Ir3Co (C2/m) (spins 120° spiral) was studied in LDA (remark: doubtful), where its energy relative to the parallel start equals 12.31 meV per Co atom. Within PBEsol+U, CoB2O4 (C2/c) (spins 90° spiral) (remark: doubtful: the run may have ended in a false, metastable or unconverged electronic or spin state) is found to have an energy relative to the parallel start of 125.2 meV per Co atom. Ag3CoCu2 (C2/m) (120° spiral magnetic order) was studied in PBEsol (remark: doubtful), where its energy relative to the parallel start equals 74.17 meV per Co atom. CoRh4Si2 (R-3m) (uud state) was studied in optB86b-vdW (remark: doubtful), where its energy relative to the parallel start equals -12.19 meV per Co atom. Within r2SCAN, CoCuIrRh (P3m1) (↑↑↓↓ spin order) (remark: doubtful) is found to have an energy relative to the parallel start of 351.4 meV per Co atom. Within r2SCAN, CoIr2Pt (P4mm) (up-down-up-down spin configuration) (remark: doubtful) is found to have an energy relative to the parallel start of 123.7 meV per Co atom. CoIr2W (I4/mmm) (↑↑↓↓ spin order) was studied in MS1 (remark: doubtful), where its energy relative to the parallel start equals 60.08 meV per Co atom. Within PBEsol, Co4Si (I4/m) (uud state) (remark: doubtful) is found to have an energy relative to the parallel start of 21.51 meV per Co atom, a density of states within about 0.4 eV of the Fermi level of 1.589 states/eV per atom and a spin polarisation near the Fermi level of -0.57 %. CoPd2 (Cmcm) (up-down-up-down spin configuration) was studied in HSE06 (remark: doubtful), where its energy relative to the parallel start equals 109.4 meV per Co atom. Within LDA, Al4Co2Ir3 (Pmmm) (120° spiral magnetic order) (remark: doubtful) is found to have an energy relative to the parallel start of 42.40 meV per Co atom. Ca3CoO (Pm-3m) (uud state) was studied in r2SCAN (remark: doubtful), where its energy relative to the parallel start equals 58.66 meV per Co atom. Within r2SCAN-L, PdF2-type CoF2 (↑↑↓↓ spin order) (remark: doubtful: the cells may be in different spin or electronic states, so their differences needn't come from the stated change) is found to have an energy relative to the parallel start of -123.1 meV per Co atom. CoCu3 (Cmcm) (↑↑↓↓ spin order) was studied in HSE06 (remark: doubtful: the result may owe much to the strain of another method's geometry), where its energy relative to the parallel start equals -17.51 meV per Co atom.